{"formula": "a-InGaZnO4 (cooling rate 270 K/ps)", "case": "Zn atom (bonded to 4 O at 1.95 to 2.07 Å), defect-free, quenched sample 5", "xc": "LAK on r2SCAN geometries", "remark": "such values missed their lab check; a learned potential made the glass", "⁶⁷Zn quadrupole coupling C_Q (eQV_zz/h) [MHz]": 21.3}